Calculated properties

GGA-PBE gives a (112̄0) slab of trigonal EuN₂Sn (space group P3m1, #156) (3.8 Å thick film) an E_surf of 0.63 J/m2.

r2SCAN+D4 gives an atomically thin sheet of rhombohedral SSb₂SeTe (space group R3m, #160) (number of layers: 1) (remark: doubtful: it includes the strain energy of another functional's geometry) an enthalpy of formation of -0.14 eV per atom.

GGA-PBE gives a (001) slab of B1 niobium carbide (4.5 Å thick film) an E_surf of 1.56 J/m2. Measurements on NbC (Fm-3m) find a mean surface energy of 2.35 J/m².

GGA-PBE gives an atomically thin sheet of HfS₃SeSn a WF of 6.52 eV.